Q: What does r²SCAN give for an O atom (bonded to 1 In, 2 Ga and 1 Zn; 3.26 Å from the defect) at interstitial H (charge -1; as a hydroxyl; nearest metals Ga at 2.2 Å, Ga at 2.3 Å, Ga at 2.6 Å, Zn at 2.7 Å and Ga at 2.8 Å) in amorphous InGaZnO4 (cooled at 270 K/ps) (remark: not checked against measurements; a learned potential made the glass; metals trap two of the electrons, and in HSE06 such forms are almost never as stable as charge +1; includes a lasting rearrangement of the glass; without the cell's charged background, about 0.2 eV higher per unit of positive charge; with the core hole its sign may differ)?
A: The initial-state O 1s binding-energy shift (relative to its element's mean in the defect-free film) is 0.59 eV and the initial-state O 1s binding-energy shift (relative to the same atom without the defect) is 0.02 eV.